{"formula": "perovskite CaTiO3 with 4 K for Ca and 4 Ta for Ti in 8 formula units", "case": "one quasi-random cell, stress-free, space group P1, pseudocubic axes a ≤ b ≤ c", "xc": "PBEsol on r2SCAN+rVV10 geometries", "remark": "not checked against measurements", "average Born effective charge of Ti along the a axis [e]": 6.92, "site-averaged b-axis Born effective charge of titanium [e]": 6.67, "avg. Ti Born effective charge (BEC, cc component) [e]": 6.60, "average Born effective charge of Ta along the a axis [e]": 8.21, "site-averaged b-axis Born effective charge of tantalum [e]": 8.15, "avg. Ta Born effective charge (BEC, cc component) [e]": 7.90}